Computed values

According to MACE-MPA-0 (machine-learned potential), orthorhombic Sn2InNi2 [Pmmn] has a formation energy of -0.13 eV/atom.